DFT results

r2SCAN+rVV10 run on Ag₂TlKSe₂ in P2₁/m finished: modulus of elasticity in shear = 16 GPa, Young's modulus (Y) = 43 GPa
r²SCAN run on In₂BiKO₆ in C2/m finished: magnetic moment per atom = 0.00 μB/atom